First-principles data

Tl4Mo5O17 (space group P-1, No. 2) / DFT (r2SCAN) / ΔH_f: -1.88 eV/atom
Fe3Co4Si (space group I4/mmm, No. 139) / DFT (r2SCAN) / ΔH_f: -0.30 eV/atom
CaMg6Ga2 (space group C2/m) / DFT (r2SCAN) / ΔH_f: -0.09 eV/atom
Rh2Zn3Sn2 (space group P6_3/mmc, No. 194) / DFT (r2SCAN) / ΔH_f: -0.30 eV/atom
CaNi4C (space group P6/mmm, No. 191) / DFT (r2SCAN) / ΔH_f: -0.11 eV/atom
LaCoSi (space group P4/nmm, No. 129) / rev-vdW-DF2 / ΔH_f: -0.68 eV/atom
Sc3Se2S2 (space group C2/m, No. 12) / r2SCAN+rVV10 / ΔH_f: -2.12 eV/atom
Be3As2 (space group Ia-3) / r2SCAN+rVV10 / ΔH_f: -0.14 eV/atom
B2C18O4F12 (space group P2_1/c, No. 14) / DFT (r2SCAN) / ΔH_f: -1.09 eV/atom
LaIn4 (space group Cmmm, No. 65) / DFT (r2SCAN) / ΔH_f: -0.46 eV/atom
Fe6ZnInN2 (space group Fm-3m, No. 225) / DFT-PBEsol / ΔH_f: -0.15 eV/atom
Al2SnO5 (space group C2/c, No. 15) / r2SCAN+rVV10 / ΔH_f: -2.78 eV/atom